Calculated properties

NiSi growth by thermal ALD (Ni(C5H5)(NO) → SiH4) on NiSi(111) with Ni/Si termination, doses: 10 Pa for 2 s then 100 Pa for 10 s, with 5 s purges | a mean-field microkinetic model on RPBE//rev-vdW-DF2 (worse than guessing on published processes) (remark: this model missed its lab check; the model has no sink for the precursor's carbon, so any that stays limits growth; saturation is unsure, as dense layers rebuild the surface; no growth of NiSi, with solid Si3N4 favoured; that may be false, as this functional puts deposition too far uphill) | net areal density of Ni atoms added per cycle at 100 °C 0.00 atoms/nm² | net areal density of Si atoms added per cycle at 100 °C 0.00 atoms/nm² | net areal density of Ni atoms added per cycle at 200 °C 0.00 atoms/nm² | net areal density of Si atoms added per cycle at 200 °C 0.00 atoms/nm²